[r²SCAN] Co2Ni3 [I4/mmm]: interband part of Im ε(ω) at a photon energy of 0.5 eV = 68, interband part of Im ε(ω) at a photon energy of 0.75 eV = 44, interband part of Im ε(ω) at a photon energy of 1 eV = 34, interband part of Im ε(ω) at a photon energy of 1.25 eV = 27, interband part of Im ε(ω) at a photon energy of 1.5 eV = 26, interband part of Im ε(ω) at a photon energy of 2 eV = 23
[r²SCAN] Ca2RhIn8 [P4/mmm]: interband part of Im ε(ω) at a photon energy of 3 eV = 7.7, interband part of Im ε(ω) at a photon energy of 5 eV = 5.1